First-principles data

r²SCAN gives triclinic Mn2Bi2Tl3Br13 (P1, No. 1) a maximum local magnetic moment of 4.47 μB, a μ_0M_s of 0.00 T and a magnetic energy difference ΔE = E_other − E_FM (lowest-energy other order) of -1 meV per magnetic atom.